Simulation summary

vacancy-ordered double perovskite Cs2SnI6 by HSEsol (remark: the highest of several) -> LO phonon at Γ 184 cm⁻¹
ThCr2Si2-type LaPd2As2 by vdW-DF2 -> lattice constant a 4.534 Å, lattice constant c 10.786 Å
Sn2P2Se6 in P21/c by r2SCAN, corrected for spin-orbit coupling (remark: it relaxed far from the starting structure) -> energy of formation -0.3 eV/atom
EuIrGe3 in I4mm by r2SCAN+D4 -> isotropic shear modulus 49.2 GPa, isotropic Young's modulus 128 GPa, isotropic Poisson's ratio 0.298, elastic constant C11 181 GPa, elastic constant C12 53.5 GPa, elastic constant C13 75.4 GPa